Calculated properties

| Compound | Symmetry | System | Theory | Remark | Result |
|---|---|---|---|---|---|
| the reaction SiH2I2* → SiHI2* + H* on Si-terminated tetragonal MoSi2(112) precovered with 9.7 CO per nm² | - | 1.24 nm² cell | harmonic transition-state theory on RPBE//rev-vdW-DF2 | the layer has a lower arrangement that the search missed; the surface itself rearranges; counts from the reactant's rearranged layer; the top may be too high, as its layer is in a higher form than the reactant's; may include a further rebuilding of the surface | log10 of the reaction probability per collision from the gas (300 °C, if the layer doesn't block it) -46.6 |
| wurtzite AlN | P63mc | Sc_Al-Zr_Al complex, charge -1, spin 1, about Cs symmetry, nucleus: Zr with 5 N at 2.09 to 2.71 Å, part of the defect and with the most spin | PBEsol on HSE06 geometries | - | net spin on the atom (in its Voronoi cell) 0.769 electrons |
| an interstitial O2 molecule in amorphous In-Ga-Zn oxide (In:Ga:Zn = 3:2:1) | - | - | HSE06 | a learned potential made the glass; not checked against measurements; it may sooner change its charge at most sites; a lower hop is often missed; one hop doesn't show how mobile it is; the sites that gave a value needn't be typical | standard deviation over sites beside voids of the lowest single-hop barrier (charge 0, O2 moves to another place) 0.30 eV |
| the reaction Rh(CH2CHCH2)(CO)2* → Rh(CO)2* + CH2CHCH2* on Si-terminated MnP-type RhSi(011) (axes b < a < c) precovered with 7.6 I per nm² | - | 1.58 nm² cell | harmonic transition-state theory on rev-vdW-DF2 | this method missed its lab check on clean surfaces' barriers; the surface itself rearranges; the layer rearranges into a higher form than its reference, and a lower one may exist; only an estimate, as no saddle converged; may be too fast, as any rise to the separated fragments isn't counted | log10 of the reaction probability per collision from the gas (300 °C, if the layer doesn't block it) -23.1 |
| SiO2 on fully strained Si0.75Ge0.25(001) (a∥ = a_Si) | - | Si dangling bond (backed by two Si and one Ge, a model of the Pb1 centre) with added SH near the interface, Si0.75Ge0.25 side of interface 1, d = 1.0 Å | HSE06 | one site in one model; the passivant also bonds to other atoms; its depth differs with its charge | net spin moment (charge state 0) 0.00 μB |
| gaseous Sn(iPr)(NMe2)2 | - | name: bis(dimethylamido)(isopropyl)tin | G0W0@ωB97X-D3(BJ)//ωB97X-D3(BJ) | not checked against measurements | binding energy of occupied level 7 (counted from the highest, with levels of like energy grouped) 10.0 eV; binding energy of occupied level 8 (counted from the highest, with levels of like energy grouped) 11.0 eV; binding energy of occupied level 9 (counted from the highest, with levels of like energy grouped) 12.1 eV; binding energy of occupied level 10 (counted from the highest, with levels of like energy grouped) 12.1 eV; binding energy of occupied level 11 (counted from the highest, with levels of like energy grouped) 12.8 eV; binding energy of occupied level 12 (counted from the highest, with levels of like energy grouped) 13.0 eV |
| a-GaZnO (Ga:Zn = 1:5) | - | O atom (bonded to 1 Ga and 3 Zn; 3.53 Å from the defect) at an O vacancy with one H 2.3 Å away (charge -1; as H on metal; the missing O was bonded to 1 Ga and 3 Zn; the metals nearest to the vacant site are Zn at 1.3 Å, Ga at 1.5 Å, Zn at 2.0 Å, Zn at 2.4 Å and Zn at 3.5 Å) | r2SCAN | not checked against measurements; a learned potential made the glass; metals trap two of the electrons, and in HSE06 such forms are almost never as stable as charge +1; without the cell's charged background, about 0.2 eV higher per unit of positive charge; with the core hole its sign may differ | initial-state O 1s binding-energy shift (relative to its element's mean in the defect-free film) 0.45 eV; initial-state O 1s binding-energy shift (relative to the same atom without the defect) -0.04 eV |
| the reaction MoN(PF3)* → Mo(PF3)* + N* on Mo/N-terminated β-Mo2N(001) | - | - | harmonic transition-state theory on rev-vdW-DF2 | this method missed its lab check on barriers | log10 of the backward rate constant in s⁻¹ (300 °C, per site at unit coverages) 5.0 |
| ordered Mg0.5Zn0.5Se | P-4m2 | vanadium substituting for Mg, ordered alloy | DD-RSH-CAM | less sure for a partly filled d or f shell; this method missed its lab check | transition level above valence band (+1/0) 1.69 eV; transition level below conduction band (+1/0) 2.06 eV |
| Al(C2H5)Br2* dissociation to Al(C2H5)Br* + Br* on the (110) face of Al-terminated D0₂₃ (ZrAl3-type) ZrAl3 | - | - | harmonic transition-state theory on optB88-vdW//rev-vdW-DF2 | the same calculation in rev-vdW-DF2 missed its lab check on barriers | log10 of the forward rate constant in s⁻¹ (200 °C) 12.1; log10 of the forward rate constant in s⁻¹ (300 °C) 12.2; log10 of the forward rate constant in s⁻¹ (400 °C) 12.2; log10 of the backward rate constant in s⁻¹ (300 °C, per site at unit coverages) 11.2; log10 of the reaction probability per collision from the gas (300 °C) 0.0 |
| Pt(111) clean surface | - | reaction SiH3* → SiH2* + H* (further dissociation; following SiH4 → SiH3* + H*; the grafted Si is bonded to one Pt of the surface), lateral cell area of 1.07 nm² | r2SCAN+rVV10 | not checked against measurements; no saddle was found | activation barrier (from the start of the path) 0.00 eV |
| ZrC | Fm-3m | vacancy-assisted K migration, Zr-site substitutional–vacancy pair, vacancy also on the Zr site | r2SCAN | - | Bader charge of K (in the lowest state) 0.64 e; magnetic moment of K (in the lowest state) 0 μB; relaxation volume (in the lowest state) 3.6 Å³; shortest K-C distance (in the lowest state) 2.61 Å; shortest K-Zr distance (in the lowest state) 3.15 Å |
| elementary step HCOOH* ⟶ HCOO* + H* on a Ru(10-15) surface precovered with trimethylenemethane, C(CH2)3, at 2.2 nm⁻² | - | 1.35 nm² cell, tmm: trimethylenemethane | harmonic transition-state theory on r2SCAN+rVV10//rev-vdW-DF2 | the same calculation in rev-vdW-DF2 missed its lab check on clean surfaces' barriers; the layer rearranges into a lower form than its reference; an adsorbed state may be short-lived; the layer has a lower arrangement that the search missed; the barrier may be too high, as the path starts above the reactants' lowest state; counts from the reactant's rearranged layer; the top may be too high, as its layer is in a higher form than the reactant's; the search may have missed a lower arrangement of the layer | log10 of the forward rate constant in s⁻¹ (200 °C) 6.6; log10 of the forward rate constant in s⁻¹ (300 °C) 7.9; log10 of the forward rate constant in s⁻¹ (400 °C) 8.8 |
| Q³ α-cristobalite SiO2(101) surface (4.9 SiOH nm⁻²) | - | gain peak (mostly the O-H stretch of hydrogen-bonded OH bonded to Si) in the infrared difference spectrum (after less before, reacting groups only, field normal to the surface, 20 cm-1 line width) of the step O-HfCl(OH)2* + H2O → O-Hf(OH)3* + HCl (earlier: HfCl4 binds at O-H and loses Cl as HCl, then H2O replaces the grafted group's Cl with OH, releasing HCl (twice)), A_cell = 1.6 nm² | r2SCAN+rVV10 | not checked against measurements; the product may have lower forms | infrared intensity gained (per cell, as that of one line of the same height) 190 km/mol |
| monoclinic ZrO2 | P21/c | La on Zr's site next to N on O's site, charge -1, spin 1/2, on the O site with 4 Zr at a mean 2.21 Å, about C1 symmetry, nucleus: La with 6 O at 2.24 to 2.46 Å and 1 N at 2.44 Å, part of the defect, 2.44 Å from the atom with the most spin | r2SCAN on HSE06 geometries | this charge is never the stable one; the isotropic part lacks core polarization | isotropic ¹³⁹La hyperfine coupling a 186 MHz; axial ¹³⁹La hyperfine coupling b (A∥ = a + 2b) 72.2 MHz |
| amorphous In-Zn oxide (In:Zn = 1:2) | - | O atom (neighbours Zn at 2.04 Å (which has 4 O), Zn at 2.09 Å (4 O), In at 2.11 Å (5 O), In at 2.15 Å (6 O)), defect-free, quenched sample 3, 1 eV broadening, energy scale calibrated to ZnO's measured peak | r2SCAN with half a core hole | such values missed their lab check; a learned potential made the glass | onset of the O K-edge absorption (where the cross-section reaches 0.25 Mb) 531.40 eV; centroid of the O K-edge absorption (over 528 to 548 eV) 538.52 eV; peak energy of the O K-edge absorption (1st of 3 peaks) 534.6 eV; peak energy of the O K-edge absorption (2nd of 3 peaks) 538.2 eV; peak energy of the O K-edge absorption (3rd of 3 peaks) 540.5 eV |